Computed values

[HSE06 hybrid DFT] Mo2ZrO8 (space group C2/m), Zr-site Sc, 1 out of 4 (remark: doubtful: it includes the strain energy of another functional's geometry): substitution energy = 2.83 eV
[DFT (PBEsol)] Cu2ZnSiS4 (space group Pmn21), Fe substituting for Cu, 1 in 8: substitution energy = 1.12 eV
[DFT (PBEsol)] Ba4N2FBr (space group R-3m), S substituting for N, 1 in 8: substitution energy = -2.21 eV
[HSE06 hybrid DFT] GaPt3Sc4 (space group R-3m), Ga-site In, 1 out of 4: substitution energy = 0.47 eV